Calculated properties

wurtzite AlN, Y_{Al}–N_{i}, charge +1, spin 1, about C1 symmetry, nucleus: Al with 4 N at 1.84 to 1.88 Å, 2.75 Å from the atom with the most spin / PBEsol on HSE06 geometries (remark: the isotropic part lacks core polarization) / isotropic hyperfine parameter a for ²⁷Al: 31.0 MHz / ²⁷Al dipolar hyperfine coupling b (A∥ = a_iso + 2b): 5.12 MHz
corundum (Al2O3), point defect Ca_{Al}, charge +2, spin 3/2, about C3 symmetry, nucleus: Al with 6 O at 1.80 to 2.13 Å, 2.13 Å from the atom with the most spin, mean of 3 alike / DD-PBE0 on HSE06 geometries (remark: the ground state is unsure; the isotropic part lacks core polarization) / isotropic hyperfine parameter a for ²⁷Al: -9.45 MHz / ²⁷Al dipolar hyperfine coupling b (A∥ = a_iso + 2b): 0.28 MHz